Simulation summary

| Formula | Symmetry | Case | Method | Remark | Result |
|---|---|---|---|---|---|
| Ga1 La3 | Pm-3m | after r2SCAN structural relaxation | LAK + Boltzmann transport with a constant relaxation time | the same calculation in r2SCAN missed its lab check on Hall coefficients for a constant mean free path; the lattice has imaginary phonons at 295 K in one or more functionals | ordinary weak-field Hall coefficient at 295 K (negative if electron-like) -1.36 ×10⁻¹⁰ m³/C |
| amorphous InGaZnO4 (cooled at 270 K/ps) | - | O atom (bonded to 1 In, 1 Ga and 1 Zn; 3.48 Å from the defect) at an O vacancy holding one H (charge -1; as H on metal; the missing O was bonded to 2 In and 1 Ga; nearest metals Zn at 1.7 Å, In at 2.0 Å, In at 2.5 Å, Zn at 3.0 Å and Ga at 3.5 Å) | DFT-r2SCAN | not checked against measurements; a learned potential made the glass; it may ionize in a larger cell; metals trap two of the electrons, and in HSE06 such forms are almost never as stable as charge +1; without the cell's charged background, about 0.2 eV higher per unit of positive charge; with the core hole its sign may differ | initial-state O 1s binding-energy shift (relative to its element's mean in the defect-free film) 0.11 eV; initial-state O 1s binding-energy shift (relative to the same atom without the defect) 0.08 eV |
| the reaction SiBr2Cl2* → SiBr2Cl* + Cl* on Si-terminated C54-TiSi2(111) | - | - | r2SCAN+rVV10//rev-vdW-DF2 | the same calculation in rev-vdW-DF2 missed its lab check | activation barrier from the adsorbed reactant 0.65 eV; energy of the transition state relative to the gas-phase reactant 0.20 eV |
| Cu | Fm-3m | pair of substitutional In and Pt atoms on the Cu sublattice, 108-site supercell, pair separation 3.56 Å, lattice-site separation 3.57 Å, 4 common host neighbors | DFT-r2SCAN | - | change in the relaxation volume on pairing 0.2 Å³; largest displacement of a host atom 0.11 Å; Bader charge of In 0.44 e; shortest In-Cu distance 2.62 Å; displacement of In off the lattice site 0.01 Å; Bader charge of Pt -0.75 e |
| amorphous SiO2 surface bearing 4.1 OH groups per nm² | - | reaction C5H15N2Si* + H* → CH4 + C4H12N2Si* at a full inhibitor layer of tris(dimethylamino)(methyl)silane (bound by SiMe(NMe2)3 + H* → SiC5H15N2* + C2H7N; 1.4 per nm²), surface cell area 1.45 nm² | ωB97M-V//r2SCAN+rVV10 | r2SCAN+rVV10 missed its lab check on layers' densities and losses; one patch of a glass that a learned potential made; the slab has a lower form | reaction energy (to the adsorbed products) -0.29 eV; reaction energy (to the separated products) -0.12 eV; desorption energy of the gaseous product 0.18 eV |
| Al(C2H5)3Br* → Al(C2H5)2Br* + C2H5* on Al-terminated Al3Ta(110) | - | - | optB88-vdW//rev-vdW-DF2 | this method puts whole depositions too far uphill | reaction energy (each species adsorbed separately) -0.53 eV |
| interstitial C at the Σ3 (112)[1-10] symmetric tilt grain boundary in L12 Al3Sc | - | solute coverage 0.61 atoms/nm² | DFT-PBEsol | not checked against measurements | segregation energy from the same sort of site in bulk Al3Sc (negative if bound) (most stable site) -0.71 eV |
| gas-phase reaction SeCl(hmds) → SeCl + hmds | - | hmds: bis(trimethylsilyl)amido | ωB97M(2)//PBE0-D3(BJ) | not checked against measurements | bond dissociation enthalpy at 298 K 289.9 kJ/mol |